Simulation summary

formula; symmetry; case; functional; remark; result
amorphous InGaZnO4 of low density (5.24 g/cm³); -; "In atom (with a share of the trapped electrons; neighbours O at 2.07, 2.12 and 2.23 Å; nearest metal Ga at 2.67 Å; 1.41 Å from the defect) at an O vacancy (charge 0; the missing O was bonded to 1 In, 1 Ga and 1 Zn; nearest metals In at 1.4 Å, Ga at 1.4 Å, Zn at 2.6 Å, Zn at 3.4 Å and Zn at 3.5 Å)"; LAK on r²SCAN geometries; "such values missed their lab check, which had only other elements; a learned potential made the glass"; "¹¹⁵In quadrupolar coupling constant C_Q 387 MHz; ηQ 0.88"
silicon-rich a-SiN:H ([H] = 13 at.%, cell composition Si₅₂N₅₆H₁₆); -; reaction Si-N + HF → Si-F + H-N of one molecule with one Si-N bond, attack at Si bearing 1 H and 3 N, one 1.71 Å bond chosen as representative, leaving N attached to 3 Si with its other bonds 115° and 118° from it; r²SCAN+rVV10; "this method missed its lab check on reaction energies; the glass is a bond-switching model; the attacked bond doesn't fully break"; product-state energy with the free molecule plus empty glass as the zero of energy (negative = more stable) 0.76 eV
gas-phase reaction MoF4 + NH3 → MoF3(NH2) + HF; -; -; transition-state theory on CCSD(T)//PBE0-D3(BJ); "not checked against measurements; the saddle lies below the separated products; the barrier from the reactants' complex may be much higher"; "common logarithm of the pseudo-unimolecular rate constant in s⁻¹ at 200 °C with the co-reactant at 100 Pa 1.6; common logarithm of the pseudo-unimolecular rate constant in s⁻¹ at 300 °C with the co-reactant at 100 Pa 1.9; common logarithm of the pseudo-unimolecular rate constant in s⁻¹ at 400 °C with the co-reactant at 100 Pa 2.1"
Cu diffusion in bulk fcc Al; -; -; r²SCAN; this method missed its lab check; "ΔE_sub of Cu relative to the most stable Cu state there 0.00 eV; excess energy of the Cu_Al–V_Al defect complex over the most favorable Cu state there 0.73 eV"
Ni(iPr-dad)2 adsorbed on Ni/Si-terminated NiSi(111); -; iPr-dad: 1,4-diisopropyl-1,4-diazabutadiene; rev-vdW-DF2; this method missed its lab check; "surface binding energy of the adsorbate, Eb (negative if bound) -1.86 eV; formation energy referenced to solid Ni and gas-phase CH₄, NH₃ and H₂ 13.89 eV"
C on O's site in a stack of orthorhombic Hf0.5Zr0.5O2 between TiN(111) electrodes; -; 1.4 Å from the electrode's outer plane at interface 1, at a site bonded to 3 Ti + 1 Zr, 6.3×10¹³ per cm²; HSE; "one site in one model; the defect moves or rebonds away from this site; the oxide holds a little charge at the Fermi level; run without spin; only its sign was checked against measurements"; change in electron barrier height, ΔΦB,n (positive = higher EWF) 0.00 eV
a-In–Ga–Zn–O with cation ratio In:Ga:Zn = 10:1:1; -; "O atom (bonded to 3 In; 3.64 Å from the defect) at an O vacancy (charge 0; the missing O was bonded to 4 In; nearest metals In at 2.0 Å, In at 2.0 Å, In at 2.5 Å, In at 3.0 Å and Zn at 3.4 Å)"; r²SCAN; "not checked against measurements; a learned potential made the glass; it may ionize in a larger cell; with the core hole its sign may differ"; "ΔEB(O 1s, initial state) with respect to the pristine-film O average -0.23 eV; O 1s binding energy shift without final-state effects, relative to the same atom in the absence of the defect -0.24 eV"
β-Ga₂O₃; C2/m, #12; missing oxygen atom adjacent to hydrogen at an interstitial site, O site with Ga coordination number 3 and average bond distance 1.91 Å, supercell moment 1 μB for charge +2, 0 μB for charge +1, metastable atomic arrangement for charge +1; DD-r²SCAN + one-dimensional multiphonon theory with HSE06 coupling; "one charge is never the lowest (negative U); the pair isn't bound at some charges; from an extrapolated curve; near or past the s-wave limit, so it only shows fast capture; such values missed their lab check badly, and real capture can be far faster"; electron capture cross-section σn at 300 K via direct multiphonon emission, defect charge q = +2 before capture 4.2e-16 cm²
[CrOF₄(OH)]⁻ anion in water; -; octahedral coordination, spin singlet; ωB97M-V/SMD//B3LYP-D4 with no outer waters; -; "lowest Cr–F bond order (Wiberg) 0.34; max. WBI(Cr–F) 0.59; Wiberg bond index for Cr–O(oxido) 2.10; Wiberg index W_Cr–OH 1.08"
Si0.5Ge0.5(100)-(2×1), with one H on each dimer atom; -; "etch step (*Si)2GeF2 + HF(g) + H2O(g) → (*Si)GeF3 + *SiH + H2O(g) (HF breaking the Ge-Si back bond, with H2O as the proton's relay; once the site has reacted with 1 HF), at a site where one Ge atom starts bonded to F at 1.74, F at 1.76, Si at 2.39, Si at 2.39 Å, 1.22 nm² cell"; RPBE//r²SCAN+rVV10; "r2SCAN+rVV10 missed its lab check on barriers; a lower path may exist; one random arrangement of the alloy"; "barrier height measured from the adsorbed state 1.97 eV; transition-state energy vs. reactants at infinite separation 1.70 eV; reverse activation barrier relative to the adsorbed products 1.29 eV"
α-cristobalite SiO₂(101) surface with 4.9 F atoms per nm²; -; N atom (bonded to H and 2 C, and to Si of the surface) of intact adsorbed HNMe2, adsorption density 0.61 nm⁻²; HSE06 ΔSCF on r²SCAN+rVV10 geometries; its lab check passed, but had no case like this; N 1s XPS peak position on a binding-energy scale zeroed at the adsorbate-free surface's vacuum level and calibrated with one measured line 407.06 eV
tetragonal (P42/nmc) HfO2 with Er on 6.25% of the cation sites and compensating vacancies on 1.56% of the O sites; -; clamped to the polar phase's (001) plane at 0% biaxial strain, in its own lowest orientation, one quasi-random Hf30Er2O63 cell; r²SCAN+rVV10; the tetragonal cell is distorted, and is tetragonal only on average; "calculated density 10.378 g cm⁻³; effective polar optical phonon frequency 215 1/cm"
one silicon atom incorporated at the cobalt lattice site 3.8 Å below the CoSi₂ (111) surface terminated by silicon; -; -; BEEF-vdW on rescaled rev-vdW-DF2 geometries; "the same calculation in rev-vdW-DF2 missed its lab check on pure metals; the thin clean slab is slightly more stable with its upper planes slid"; energy to replace one cobalt atom with silicon, using solid silicon and ferromagnetic solid cobalt as reservoirs 1.80 eV
uncovered monoclinic HfO₂ (001); -; etch step SOCl2(g) → Cl (on 2 Hf) + SOCl (on 2 Hf and 1 O) (SOCl2 breaking its S-Cl bond), 1.06 nm² supercell; RPBE//r²SCAN+rVV10; "not checked against measurements; the surface is metastable, as it has a lower form"; "initial-state adsorption energy E_ads (negative values indicate binding) -0.05 eV; energy of reaction, separated reactants to product -1.28 eV"
SiI₂ on Ni-terminated delta-Ni₂Si(100) (axes b < a < c); -; -; r²SCAN+rVV10//rev-vdW-DF2; "the same calculation in rev-vdW-DF2 missed its lab check; a bond is so stretched that an adsorbate may be little more than its pieces"; "surface binding energy of the adsorbate, Eb (negative if bound) -3.99 eV; energy of formation from HI(g), SiH₄(g) and H₂(g) -3.81 eV"
a-In–Ga–Zn–O with cation ratio In:Ga:Zn = 5:1:3; -; "O atom (bonded to 1 In, 1 Ga and 1 Zn; 2.78 Å from the defect) at interstitial H (charge -1; as a hydroxyl; nearest metals Zn at 2.4 Å, Ga at 2.5 Å, In at 2.6 Å, In at 2.7 Å and In at 2.8 Å)"; r²SCAN; "such values missed their lab check; a learned potential made the glass; metals trap two of the electrons, and in HSE06 such forms are almost never as stable as charge +1"; "¹⁷O QCC (C_Q) 4.56 MHz; ηQ 0.68"